DFT results

1. Rb4LiMn3F12 (Im-3m): HSE06 hybrid DFT maximum magnitude of the atomic-sphere moment μ(Mn) 4.01 μB
2. CuPdS6 (P-1, #2): HSE06 hybrid DFT maximum magnitude of the atomic-sphere moment μ(Cu) 0.37 μB
3. Sr2TiTaO6 (P-1, #2): HSE06 hybrid DFT maximum magnitude of the atomic-sphere moment μ(Ti) 0.66 μB
4. Fe2SbBr8 (C2/m, #12): HSE06 hybrid DFT maximum magnitude of the atomic-sphere moment μ(Fe) 3.63 μB, maximum magnitude of the atomic-sphere moment μ(Br) 0.12 μB
5. Sr2CuN2 (I4/mmm, #139): HSE06 hybrid DFT maximum magnitude of the atomic-sphere moment μ(N) 0.31 μB, maximum magnitude of the atomic-sphere moment μ(Cu) 0.23 μB
6. NH4FeCl4 (I41/a, #88): HSE06 hybrid DFT maximum magnitude of the atomic-sphere moment μ(Fe) 3.96 μB, maximum magnitude of the atomic-sphere moment μ(Cl) 0.14 μB
7. wadsleyite-type Co2SiO4: HSE06 hybrid DFT maximum magnitude of the atomic-sphere moment μ(Co) 2.63 μB [experiment: Co2SiO4 (olivine, Pnma): ordered moment = 3.86 μB (single crystal, for Co, 2.5 K, Co1 site (0,0,0), total moment, single-crystal neutron diffraction)]
8. Cs4CdNi3F12 (R-3m, #166): HSE06 hybrid DFT maximum magnitude of the atomic-sphere moment μ(Ni) 1.76 μB
9. Tl3Cu2F7 (I4/mmm, #139): HSE06 hybrid DFT maximum magnitude of the atomic-sphere moment μ(Cu) 0.82 μB
10. PbMnOsO6 (P-31c): HSE06 hybrid DFT maximum magnitude of the atomic-sphere moment μ(Mn) 2.61 μB, maximum magnitude of the atomic-sphere moment μ(Os) 0.87 μB, maximum magnitude of the atomic-sphere moment μ(O) 0.12 μB
11. C15H16ClCuN3O2 (P-1, #2): HSE06 hybrid DFT maximum magnitude of the atomic-sphere moment μ(Cu) 0.71 μB
12. KMo(SO4)2 (P-3, #147): HSE06 hybrid DFT maximum magnitude of the atomic-sphere moment μ(Mo) 1.79 μB
13. YbMo6Se8 (R-3, #148): HSE06 hybrid DFT maximum magnitude of the atomic-sphere moment μ(Mo) 0.16 μB
14. Sc2Cr2O7 (C2/m): HSE06 hybrid DFT maximum magnitude of the atomic-sphere moment μ(Cr) 1.52 μB
15. Tb6Br7 (C2/m, #12): HSE06 hybrid DFT (remark: 4f moments left out) maximum magnitude of the atomic-sphere moment μ(Tb) 0.31 μB
16. KMoP2O7 (P21/c): HSE06 hybrid DFT maximum magnitude of the atomic-sphere moment μ(Mo) 1.73 μB
17. GeWF6 (R-3, #148): HSE06 hybrid DFT maximum magnitude of the atomic-sphere moment μ(W) 0.95 μB
18. Sr3FeTa2O9 (C2/m): HSE06 hybrid DFT maximum magnitude of the atomic-sphere moment μ(Fe) 3.47 μB
19. Li3FeIn2O6 (C2/m, #12): HSE06 hybrid DFT maximum magnitude of the atomic-sphere moment μ(Fe) 4.07 μB, maximum magnitude of the atomic-sphere moment μ(O) 0.10 μB
20. ScTaNbO6 (P42nm, #102): HSE06 hybrid DFT maximum magnitude of the atomic-sphere moment μ(Nb) 0.46 μB
21. LiCa2IrO6 (P21/c, #14): HSE06 hybrid DFT maximum magnitude of the atomic-sphere moment μ(Ir) 0.79 μB, maximum magnitude of the atomic-sphere moment μ(O) 0.22 μB
22. Cu5O2(PO4)2 (P-1): HSE06 hybrid DFT maximum magnitude of the atomic-sphere moment μ(Cu) 0.76 μB, maximum magnitude of the atomic-sphere moment μ(O) 0.16 μB
23. MgMn3F8 (Pm-3m): HSE06 hybrid DFT maximum magnitude of the atomic-sphere moment μ(Mn) 4.40 μB
24. Li3FeAl2O6 (C2/m, #12): HSE06 hybrid DFT maximum magnitude of the atomic-sphere moment μ(Fe) 4.03 μB, maximum magnitude of the atomic-sphere moment μ(O) 0.11 μB